crystal  space group  case  theory  result
Ba8N4BrClI2  P2/m  -  SevenNet-0 (machine-learned potential)  formation energy -1.25 eV atom⁻¹
HgGa2Se2  C2/m  (010) surface, 7.5 Å film  r²SCAN  ionization energy 4.75 eV
CrAu12Ag3  P4/mmm  -  GGA-PBEsol  lattice parameter a 4.087 Å; lattice parameter c 16.06 Å
Fe5NiAl6  Cmmm  (010) surface, 6.0 Å film  GGA-PBEsol  DOS within ~0.2 eV of EF 1.106 states/eV per atom; near-EF spin polarization -54.75 %; maximum local spin moment 1.829 μ_B